Calculated properties

Calculations on p-type conduction in monoclinic Bi2 S1 Te2 (space group P2_1/m) with r²SCAN + spin-orbit coupling (remark: The undoped crystal's own electrons and holes change the coefficient by 10 μV/K or more up to 10¹⁹ per cm³ at 300 K, up to 10²⁰ at 600 K and up to 10²¹ at 900 K, and the second set's often at heavier doping and lower temperature too. Those values, of which some even have their sign reversed, hang on the gap, and on giving electrons and holes the same relaxation time. r2SCAN usually makes a gap too narrow. HSE06 gives these bands a gap of 0.18 eV) yield a Seebeck coefficient α for a doping density of 1e+18/cm³ at 300 K of -160 μV K⁻¹, a Seebeck coefficient α for a doping density of 1e+19/cm³ at 300 K of 51 μV K⁻¹, a Seebeck coefficient α for a doping density of 1e+20/cm³ at 300 K of 236 μV K⁻¹ and a Seebeck coefficient α for a doping density of 1e+21/cm³ at 300 K of 62 μV K⁻¹.

Calculations on electron carriers in rhombohedral Cr2 H6 In3 O14 Rb1 (space group R-3m) with HSE06 + spin-orbit coupling (remark: The electrons are so heavy that they may hop rather than move in bands, which the calculation assumes) yield a Seebeck coefficient α for a doping density of 1e+18/cm³ at 300 K of -769 μV K⁻¹, a Seebeck coefficient α for a doping density of 1e+19/cm³ at 300 K of -571 μV K⁻¹, a Seebeck coefficient α for a doping density of 1e+20/cm³ at 300 K of -372 μV K⁻¹ and a Seebeck coefficient α for a doping density of 1e+21/cm³ at 300 K of -173 μV K⁻¹.

Calculations on holes in InGa2Sb3 (space group Cc) with HSE06 + spin-orbit coupling yield a Seebeck coefficient α for a doping density of 1e+18/cm³ at 300 K of 390 μV K⁻¹, a Seebeck coefficient α for a doping density of 1e+19/cm³ at 300 K of 198 μV K⁻¹ and a Seebeck coefficient α for a doping density of 1e+20/cm³ at 300 K of 65 μV K⁻¹.

With r²SCAN + spin-orbit coupling, we obtain for electron carriers in orthorhombic Ca1 Lu2 O4 (space group Pnma) a Seebeck coefficient α for a doping density of 1e+18/cm³ at 300 K of -472 μV K⁻¹, a Seebeck coefficient α for a doping density of 1e+19/cm³ at 300 K of -278 μV K⁻¹, a Seebeck coefficient α for a doping density of 1e+20/cm³ at 300 K of -110 μV K⁻¹ and a Seebeck coefficient α for a doping density of 1e+21/cm³ at 300 K of -27 μV K⁻¹.